When acid hydrolysis of the In–N bond in the InN cluster model In(OH)₂(H₂O)-NHIn(OH)₂(H₂O) by aqueous H₃O⁺ (3 additional explicit water molecules, 1 M etchant, hydrolysis) is calculated with PBE0-D3(BJ)/SMD//B3LYP-D4 (remark: this method missed its lab check; the change with temperature is unreliable; the metal has fewer neighbors than in many solids, so may react far more easily than its film; the metal may hold too few waters; ωB97M-V's barriers on metals are below measured ones; forms with a further bridge, which can be much lower, were left out), the log10 of the pseudo-first-order Eyring rate constant per bond in s⁻¹ at 80 °C and 1 mol/L etchant is 0.8 and the log10 of the pseudo-first-order Eyring rate constant per bond in s⁻¹ at 160 °C and 1 mol/L etchant is 3.2. When the oxalic-acid wet-etch step cleaving the Ta-O bond of TaO(OH)₂-OTaO(OH)₂, a cluster representing Ta₂O₅, in water (microsolvated by 3 extra waters, 1 mol/L etchant, metal binds the entering ligand first) is calculated with r2SCAN-D4/SMD//B3LYP-D4 (remark: this method missed its lab check; the change with temperature is unreliable; the metal has fewer neighbors than in many solids, so may react far more easily than its film; the metal may hold too few waters; ωB97M-V's barriers on metals are below measured ones; forms with a further bridge, which can be much lower, were left out), the log10 of the pseudo-first-order Eyring rate constant per bond in s⁻¹ at 80 °C and 1 mol/L etchant is 3.5. We ran PBE0-D3(BJ)/SMD//B3LYP-D4 on F⁻-induced Si–O bond scission in the SiO₂ model cluster SiF₃-OSiH₃ in water (no further explicit waters, etchant at 1 mol/L, associative path) (remark: this method missed its lab check; the change with temperature is unreliable; rough, as its top isn't a saddle; with so few waters the barrier may be far off) and found that its log10 of the pseudo-first-order Eyring rate constant per bond in s⁻¹ at 80 °C and 1 mol/L etchant is -8.6. When the aqueous cleavage of the Si-O bond of the silicon oxynitride cluster model Si(NH₂)₃-OSiH₃ by two HF (1 M pre-complexed etchant, +3 explicit H2O, associative route) is calculated with r2SCAN-D4/SMD//B3LYP-D4 (remark: this method missed its lab check; the change with temperature is unreliable; probably overstates the barrier, as another protonated group would leave first), the log10 of the Eyring rate constant per bond (s⁻¹) at 80 °C and 1 M preassociated etchant is 2.3. We ran r2SCAN-D4/SMD//B3LYP-D4 on the aqueous cleavage of the Zn-O bond of Zn(OH)(H2O)2-OSn(OH)3 (a cluster model of an oxide of In, Ga, Zn or Sn, such as IGZO or ITO) by OH⁻ (3 further explicit waters, etchant at 1 mol/L, hydrolysis) (remark: this method missed its lab check; the change with temperature is unreliable; the metal has fewer neighbors than in many solids, so may react far more easily than its film; the metal may hold too few waters; ωB97M-V's barriers on metals are below measured ones; forms with a further bridge, which can be much lower, were left out) and found that its log10 of the pseudo-first-order Eyring rate constant per bond in s⁻¹ at 80 °C and 1 mol/L etchant is 7.2. When HF₂⁻-mediated Si–O bond scission in aqueous SiF₃-OGa(OH)₂(H₂O) (a molecular model of gallium silicate) (plus 3 explicit H2O, etchant conc. 1 M, proceeding associatively) is calculated with PBE0-D3(BJ)/SMD//B3LYP-D4 (remark: this method missed its lab check; the change with temperature is unreliable; the metal has fewer neighbors than in many solids, so may react far more easily than its film; the metal may hold too few waters; forms with a further bridge, which can be much lower, were left out), the log10 of the pseudo-first-order Eyring rate constant per bond in s⁻¹ at 80 °C and 1 mol/L etchant is 6.4. We ran LC-ωPBE-D3(BJ)/SMD//B3LYP-D4 on the aqueous cleavage of the Si-O bond of Si(OH)3-OSO2OH (a cluster model of SiO2 in sulfuric acid) by water (helped by NH3) (plus 3 explicit H2O, etchant conc. 1 M, proceeding associatively) (remark: this method missed its lab check; the change with temperature is unreliable) and found that its log10 of the pseudo-first-order Eyring rate constant per bond in s⁻¹ at 80 °C and 1 mol/L etchant is 7.9. When HF-induced Si–Si bond breaking in the water-solvated silicon model cluster Si(OH)₃-Si(OH)₃ (plus 3 explicit H2O, etchant conc. 1 M, proceeding associatively) is calculated with r2SCAN-D4/SMD//B3LYP-D4 (remark: this method missed its lab check; the change with temperature is unreliable), the log10 of the pseudo-first-order Eyring rate constant per bond in s⁻¹ at 80 °C and 1 mol/L etchant is -0.7. When Si-Br acid hydrolysis of Si(SiH₃)₃-Br with H₃O⁺ (halogen-etched Si cluster model, aqueous) (no added explicit water, 1 mol L⁻¹ etchant, direct reaction path bypassing any adduct) is calculated with LC-ωPBE-D3(BJ)/SMD//B3LYP-D4 (remark: this method missed its lab check; the change with temperature is unreliable; with so few waters the barrier may be far off), the log10 of the pseudo-first-order Eyring rate constant per bond in s⁻¹ at 80 °C and 1 mol/L etchant is -18.9 and the log10 of the pseudo-first-order Eyring rate constant per bond in s⁻¹ at 160 °C and 1 mol/L etchant is -14.2. We ran LC-ωPBE-D3(BJ)/SMD//B3LYP-D4 on HO₂⁻ cleavage of the Si–N bond in Si(NHSiH₃)(OH)₂–NHSiH₃ (Si3N4 cluster model) in aqueous solution, without O–O bond scission (plus 3 explicit H2O, etchant conc. 1 M, proceeding associatively) (remark: this method missed its lab check; the change with temperature is unreliable; ωB97M-V's Si-N barriers are far below those from measured etch rates) and found that its log10 of the pseudo-first-order Eyring rate constant per bond in s⁻¹ at 80 °C and 1 mol/L etchant is 3.4. When the breaking of the Si–H bond in SiF₃-H by aqueous NH₂O⁻ (plus 3 explicit H2O, etchant conc. 1 M, proceeding associatively) is calculated with DLPNO-CCSD(T)/CBS//B3LYP-D4 plus ωB97M-V/SMD solvation (remark: this method missed its lab check; the change with temperature is unreliable), the log10 of the pseudo-first-order Eyring rate constant per bond in s⁻¹ at 80 °C and 1 mol/L etchant is 4.2. When aqueous H₂O₂ oxidation of the Si-C bond in a Si(OSiH₃)₂(OH)-CH₃ cluster representing low-k SiCOH (stepwise oxidative pathway, 1 M etchant, 3 added explicit waters) is calculated with r2SCAN-D4/SMD//B3LYP-D4 (remark: this method missed its lab check; the change with temperature is unreliable), the log10 of the pseudo-first-order Eyring rate constant per bond in s⁻¹ at 80 °C and 1 mol/L etchant is -7.2. When Hf–O bond cleavage in Hf(OH)₂F-OHf(OH)₃ (a cluster model of HfO₂) by H₃PO₄ in aqueous solution (microsolvated by 3 extra waters, 1 mol/L etchant, metal binds the entering ligand first) is calculated with ωB97M-V/C-PCM//B3LYP-D4 (remark: this method missed its lab check; the change with temperature is unreliable; the metal has fewer neighbors than in many solids, so may react far more easily than its film; the metal may hold too few waters; ωB97M-V's barriers on metals are below measured ones; forms with a further bridge, which can be much lower, were left out), the log10 of the pseudo-first-order Eyring rate constant per bond in s⁻¹ at 80 °C and 1 mol/L etchant is 1.7 and the log10 of the pseudo-first-order Eyring rate constant per bond in s⁻¹ at 160 °C and 1 mol/L etchant is 3.4. We ran LC-ωPBE-D3(BJ)/SMD//B3LYP-D4 on the Si(OH)₂-O Si-O bond of the ring Si(OH)₂O(SiH₂O) (a strained SiO₂ cluster model) cleaved by HF with H₃PO₄ in water (1 M pre-complexed etchant, +3 explicit H2O, associative route) (remark: this method missed its lab check; the change with temperature is unreliable) and found that its log10 of the Eyring rate constant per bond (s⁻¹) at 80 °C and 1 M preassociated etchant is 8.0 and its log10 of the Eyring rate constant per bond (s⁻¹) at 160 °C and 1 M preassociated etchant is 7.1. When hydrolytic cleavage of the germanium–oxygen bond of the GeO model compound Ge(OH)-OGeOH by H2O in an aqueous medium (microsolvated by 3 additional waters, in pure water, associative channel) is calculated with ωB97M-V/C-PCM//B3LYP-D4 (remark: this method missed its lab check; the change with temperature is unreliable), the log10 k (Eyring, per bond, k in s⁻¹, 80 °C, pure water) is 6.6 and the log10 k (Eyring, per bond, k in s⁻¹, 160 °C, pure water) is 6.3. We ran LC-ωPBE-D3(BJ)/SMD//B3LYP-D4 on the aqueous oxidation of the Si-Sb bond of SiH2(OH)-SbH2 (a cluster model of antimony-doped silicon) by peracetic acid (stepwise oxidative pathway, 1 M etchant, 3 added explicit waters) (remark: this method missed its lab check; the change with temperature is unreliable) and found that its log10 of the pseudo-first-order Eyring rate constant per bond in s⁻¹ at 80 °C and 1 mol/L etchant is -2.9. When the aqueous cleavage of the Si-N bond of SiF2-NH in the ring SiF2NH(SiH2NH) (a cluster model of silicon nitride) by HF with H3O⁺ (3 further explicit waters, etchant at 1 mol/L, its parts already together, associative path) is calculated with PBE0-D3(BJ)/SMD//B3LYP-D4 (remark: this method missed its lab check; the change with temperature is unreliable; rough, as its top isn't a saddle; ωB97M-V's Si-N barriers are far below those from measured etch rates), the log10 of the Eyring rate constant per bond (s⁻¹) at 80 °C and 1 M preassociated etchant is 7.2. When aqueous-phase H₂SO₅ oxidation of the Si-H bond in SiH₃-H (concerted oxidation pathway, 3 extra explicit waters, 1 mol L⁻¹ pre-associated etchant) is calculated with DLPNO-CCSD(T)/CBS//B3LYP-D4 plus ωB97M-V/SMD solvation (remark: this method missed its lab check; the change with temperature is unreliable; B3LYP-D4 and ωB97M-V disagree, so the saddle may be misplaced), the log10 of the Eyring rate constant per bond (s⁻¹) at 80 °C and 1 M preassociated etchant is -6.9 and the log10 of the Eyring rate constant per bond (s⁻¹) at 130 °C and 1 M preassociated etchant is -5.2. When Si-O bond breaking by aqueous F⁻ etchant in the SiF₃-OHf(OH)₃ cluster model of Hf silicate (plus 3 explicit H2O, etchant conc. 1 M, proceeding associatively) is calculated with PBE0-D3(BJ)/SMD//B3LYP-D4 (remark: this method missed its lab check; the change with temperature is unreliable; the metal has fewer neighbors than in many solids, so may react far more easily than its film; the metal may hold too few waters; forms with a further bridge, which can be much lower, were left out), the log10 of the pseudo-first-order Eyring rate constant per bond in s⁻¹ at 80 °C and 1 mol/L etchant is 6.8. When Si-H oxidation in Si(SiH₃)(OH)₂-H by H₂O₂ with F⁻ in water (Si cluster model) (3 extra waters included explicitly, relative to the preassociated etchant at 1 M, multistep oxidation path) is calculated with DLPNO-CCSD(T)/CBS//B3LYP-D4 plus ωB97M-V/SMD solvation (remark: this method missed its lab check; the change with temperature is unreliable), the log10 of the Eyring rate constant per bond (s⁻¹) at 80 °C and 1 M preassociated etchant is -2.3. We ran PBE0-D3(BJ)/SMD//B3LYP-D4 on acid hydrolysis of the Zr–O bond in the ZrO₂ cluster model Zr(OH)₃-OZr(OH)₃ by aqueous H₃O⁺ (etchant 1 mol dm⁻³, 1 additional explicit solvent water, hydrolytic cleavage) (remark: this method missed its lab check; the change with temperature is unreliable; a structure keeps a stray imaginary mode; the metal has fewer neighbors than in many solids, so may react far more easily than its film; the metal may hold too few waters; with so few waters the barrier may be far off; ωB97M-V's barriers on metals are below measured ones; forms with a further bridge, which can be much lower, were left out) and found that its log10 of the pseudo-first-order Eyring rate constant per bond in s⁻¹ at 80 °C and 1 mol/L etchant is 5.7 and its log10 of the pseudo-first-order Eyring rate constant per bond in s⁻¹ at 160 °C and 1 mol/L etchant is 6.9. We ran DLPNO-CCSD(T)/CBS//B3LYP-D4 plus ωB97M-V/SMD solvation on the aqueous SiH(SiH₃)F-H + HF₂⁻ reaction (Si-H cleavage, Si cluster model) (plus 3 explicit H2O, etchant conc. 1 M, proceeding associatively) (remark: this method missed its lab check; the change with temperature is unreliable) and found that its log10 of the pseudo-first-order Eyring rate constant per bond in s⁻¹ at 80 °C and 1 mol/L etchant is 2.6. When hydrolytic cleavage of the zirconium–oxygen bond of the ZrO₂ model compound ZrF₃-OZr(OH)₃ by H2O in an aqueous medium (3 extra explicit H2O, pure water, hydrolysis reaction) is calculated with PBE0-D3(BJ)/SMD//B3LYP-D4 (remark: this method missed its lab check; the change with temperature is unreliable; the metal has fewer neighbors than in many solids, so may react far more easily than its film; the metal may hold too few waters; ωB97M-V's barriers on metals are below measured ones; forms with a further bridge, which can be much lower, were left out), the log10 k (Eyring, per bond, k in s⁻¹, 80 °C, pure water) is 6.3 and the log10 k (Eyring, per bond, k in s⁻¹, 160 °C, pure water) is 7.6. We ran ωB97M-V/C-PCM//B3LYP-D4 on the scission of the Si-N bond of Si(NH₂)(OH)₂-NH₂ (a Si3N4 model cluster) by H₂F₃⁻ in aqueous solution (plus 3 explicit H2O, etchant conc. 1 M, proceeding associatively) (remark: this method missed its lab check; the change with temperature is unreliable; ωB97M-V's Si-N barriers are far below those from measured etch rates) and found that its log10 of the pseudo-first-order Eyring rate constant per bond in s⁻¹ at 80 °C and 1 mol/L etchant is 7.4. When Si-Ge bond oxidation in SiGe (modeled as a SiF₃-Ge(SiH₃)₃ cluster) by peracetic acid (PAA) in aqueous solution (stepwise oxidative pathway, 1 M etchant, 3 added explicit waters) is calculated with r2SCAN-D4/SMD//B3LYP-D4 (remark: this method missed its lab check; the change with temperature is unreliable; ωB97M-V's barriers for Ge and SiGe are far above those from measured etch rates), the log10 of the pseudo-first-order Eyring rate constant per bond in s⁻¹ at 80 °C and 1 mol/L etchant is 5.9. We ran ωB97M-V/C-PCM//B3LYP-D4 on Y–O bond cleavage in Y(OH)₂(H₂O)-OY(OH)₂(H₂O) (a cluster model of Y₂O₃) by HCl in aqueous solution (3 additional explicit water molecules, 1 M preassociated etchant, incoming ligand binds to the metal first) (remark: this method missed its lab check; the change with temperature is unreliable; the metal has fewer neighbors than in many solids, so may react far more easily than its film; the metal may hold too few waters; ωB97M-V's barriers on metals are below measured ones; forms with a further bridge, which can be much lower, were left out) and found that its log10 of the Eyring rate constant per bond (s⁻¹) at 80 °C and 1 M preassociated etchant is 0.3. We ran PBE0-D3(BJ)/SMD//B3LYP-D4 on the aqueous Si(SiH₃)₃-H + HF₂⁻ reaction (Si-H cleavage, Si cluster model) (plus 6 explicit H2O, etchant conc. 1 M, proceeding associatively) (remark: this method missed its lab check; the change with temperature is unreliable) and found that its log10 of the pseudo-first-order Eyring rate constant per bond in s⁻¹ at 80 °C and 1 mol/L etchant is -3.3. We ran r2SCAN-D4/SMD//B3LYP-D4 on the aqueous cleavage of the Si-O bond of Si(CH3)2-O in the ring Si(CH3)2O(SiH2O)3 (a cluster model of a low-k organosilicate) by OH⁻ (3 further explicit waters, etchant at 1 mol/L, associative path) (remark: this method missed its lab check; the change with temperature is unreliable) and found that its log10 of the pseudo-first-order Eyring rate constant per bond in s⁻¹ at 80 °C and 1 mol/L etchant is 1.5. When the wet-chemical step in which aqueous OH⁻ breaks the Si-Cl bond on post-halogen-etch silicon (modeled as the cluster Si(SiH₃)₃-Cl) (no added explicit water, 1 mol L⁻¹ etchant, direct reaction path bypassing any adduct) is calculated with LC-ωPBE-D3(BJ)/SMD//B3LYP-D4 (remark: this method missed its lab check; the change with temperature is unreliable; rough, as its top isn't a saddle; with so few waters the barrier may be far off), the log10 of the pseudo-first-order Eyring rate constant per bond in s⁻¹ at 80 °C and 1 mol/L etchant is 8.2. When the reaction Si(SiH₃)₂(OH)-SiH₃ + NH₃ (Si-Si cleavage, aqueous, Si cluster model) (plus 3 explicit H2O, etchant conc. 1 M, proceeding associatively) is calculated with LC-ωPBE-D3(BJ)/SMD//B3LYP-D4 (remark: this method missed its lab check; the change with temperature is unreliable; rough, as its top isn't a saddle), the log10 of the pseudo-first-order Eyring rate constant per bond in s⁻¹ at 80 °C and 1 mol/L etchant is -8.0. We ran r2SCAN-D4/SMD//B3LYP-D4 on the reaction in which H₂O₂ in water oxidizes the germanium–silicon bond of the SiGe model cluster Ge(SiH₃)(OH)F-SiH₃ (stepwise oxidative pathway, 1 M etchant, 3 added explicit waters) (remark: this method missed its lab check; the change with temperature is unreliable; rough, as its top isn't a saddle; ωB97M-V's barriers for Ge and SiGe are far above those from measured etch rates) and found that its log10 of the pseudo-first-order Eyring rate constant per bond in s⁻¹ at 80 °C and 1 mol/L etchant is 2.7. We ran PBE0-D3(BJ)/SMD//B3LYP-D4 on the aqueous cleavage of the Si-N bond of Si(SiH3)3-NHSiH3 (a cluster model of silicon-rich nitride) by HF with H3O⁺ (1 M pre-complexed etchant, +3 explicit H2O, associative route) (remark: this method missed its lab check; the change with temperature is unreliable; ωB97M-V's Si-N barriers are far below those from measured etch rates) and found that its log10 of the Eyring rate constant per bond (s⁻¹) at 80 °C and 1 M preassociated etchant is 7.8.